First-principles data

RPBE + defect scattering theory predicts that Pt2Si [I4/mmm] (remark: not checked against measurements; this defect holds the excess only above a site fraction of about 2e-02 at 400 °C; spin-orbit coupling would change it) has a Δρ0 per at.% excess Si, Si_Pt antisite-compensated, dilute limit of 21.1 μΩ-cm.